NiSi2 in Fm-3m, Ru on Ni's site / RPBE on r2SCAN geometries (remark: not checked against measurements) / Ru impurity formation energy, referenced to bulk Ru and bulk Ni -0.46 eV
Ta2C in P-3m1, #164, In_C / r2SCAN (remark: not checked against measurements) / dissolution energy of In with bulk In and diamond as reference states 9.97 eV